Calculations on MnLi$_{2}$O$_{3}$ (C2/m) with DFT (PBEsol) (remark: not the ground state) yield a net magnetization of 0.50 μ_B/atom.

Calculations on Mn$_{6}$Lu$_{3}$Sb$_{2}$ (Im$\bar{3}$m) with DFT (PBE) yield a cell volume per atom of 18.4 Å³/atom.

Calculations on Hf$_{3}$La$_{2}$SrO$_{9}$ (P$\bar{3}$m1) with DFT (PBE) (remark: doubtful: it includes the strain energy of another functional's geometry) yield a ΔH$_{f}$ of -3.23 eV/atom.

Calculations on fcc Ta with DFT-LDA (remark: doubtful: the cell is unstable against strain in DFT) yield an elastic constant C$_{11}$ of 101.4 GPa, an elastic constant C$_{12}$ of 288.3 GPa and an elastic constant C$_{44}$ of 30.17 GPa.

Calculations on GaBiSe$_{2}$Te (R3m) with r2SCAN+rVV10 yield a cell volume per atom of 27.5 Å³/atom.

Calculations on zinc-blende ZnS (F-43m) (+2% uniaxial strain along [111], other dimensions held) with Stillinger-Weber (force field) yield a minimum optical phonon frequency ω$_{min}$ at the Γ point (imaginary modes negative) of 463.9 cm^-1.

With PBEsol0, we obtain for Bi2S3 (R-3m) (+0.75% biaxial strain in the (0001) plane) a calculated VBM–CBM gap of 1.86 eV. Experiment gives unstrained Bi2S3 (orthorhombic, Pnma) a band gap of 1.25 eV.

With HSE06 hybrid DFT, we obtain for pyrite-type TiO$_{2}$ (Pa$\bar{3}$) a calculated VBM–CBM gap of 2.84 eV. Measurements on TiO2 (phase not stated) find a band gap of 3.0 eV (bulk).